Compound, Case, Functional, Remark, Shortest Pb-Se distance (Pb with 5 neighbors) [Å], Longest Pb-Se distance (Pb with 5 neighbors) [Å], Shortest Sn-Se distance (Sn with 5 neighbors) [Å], Longest Sn-Se distance (Sn with 5 neighbors) [Å]
"monolayer PbSnSe₂ in the SnS structure, Sn and Se on top, Pb and Se at the bottom", "uniform polarization reversal at fixed lattice, at the transition state", r²SCAN+rVV10, not checked against measurements, 2.76, 3.13, 2.70, 3.25